DFT results

Formula  Functional  Remark  Dens. [g/cm³]
amorphous gallium-germanium-selenium-sulfur (23 at.% Ga, 10 at.% Ge, 54 at.% Se and 13 at.% S)  r2SCAN+rVV10  a learned potential made the glass  4.23
amorphous gallium-selenium-sulfur (18 at.% Ga, 33 at.% Se and 49 at.% S)  r2SCAN+rVV10  a learned potential made the glass  3.38